rhombohedral RbAsTe₂ (R3m) | PET-OMAD-S (machine-learned potential) (remark: without LO-TO splitting) | highest optical phonon frequency at Γ 173 cm⁻¹
monoclinic lead sesquioxide (Pb₂O₃) (P2₁/c) | DFT (PBEsol) (remark: without LO-TO splitting) | highest optical phonon frequency at Γ 546 cm⁻¹
monoclinic Ca₃Al₂As₄ (C2/c), (010) biaxial strain, ε = +1.2% | hybrid DFT (HSE06) (remark: without LO-TO splitting) | highest optical phonon frequency at Γ 365 cm⁻¹
Cd3ZnTe4 (Amm2), -1.5% uniaxial strain along [100] | DFT (r2SCAN) (remark: without LO-TO splitting) | highest optical phonon frequency at Γ 160 cm⁻¹